First-principles data

When the reaction AlH(CH3)2* → Al(CH3)2* + H* on Al-terminated γ-TiAl(110) precovered with 17.5 Al per nm² (1.37 nm² cell) is calculated with rev-vdW-DF2, the r(Al···H) of the scissile bond in the transition structure is 2.76 Å, the modulus of the imaginary harmonic frequency of the transition structure on a rigid slab is 596 cm⁻¹, the Bader charge on the adsorbate in the transition state (net) is -0.53 e and the ΔE_ZPE‡ for the forward reaction is -0.09 eV. When the reaction AlH(N(CH3)2)2* → Al(N(CH3)2)2* + H* on Al/Cu-terminated θ-CuAl2(101) is calculated with rev-vdW-DF2, the r(Al···H) of the scissile bond in the transition structure is 1.89 Å, the modulus of the imaginary harmonic frequency of the transition structure on a rigid slab is 159 cm⁻¹, the Bader charge on the adsorbate in the transition state (net) is -0.27 e and the ΔE_ZPE‡ for the forward reaction is -0.08 eV. We ran rev-vdW-DF2 on AlH(CH3)2* → Al(CH3)2* + H* on the Al-terminated RuAl(100) surface with 11.2 CO/nm² preadsorbed (periodic surface cell of 1.07 square nanometres) (remark: the surface itself rearranges; the layer rearranges into a higher form than its reference, and a lower one may exist) and found that its r(Al···H) of the scissile bond in the transition structure is 2.22 Å, its modulus of the imaginary harmonic frequency of the transition structure on a rigid slab is 93 cm⁻¹, its Bader charge on the adsorbate in the transition state (net) is 0.14 e and its ΔE_ZPE‡ for the forward reaction is 0.03 eV.